| Compound | Space group | Theory | Remark | Energy of mixing ΔE_mix (reference states: Ag4TeSe and Au4TeSe, both in space group P4mm) [meV atom⁻¹] |
|---|---|---|---|---|
| Ag2Au2TeSe | Cmm2 | rVV10 | doubtful: the cell and its end members may not have kept one structure | -33.03 |
| AgAu3TeSe | Cm | M06-SX | doubtful: it includes the strain energy of another functional's geometry | -18.95 |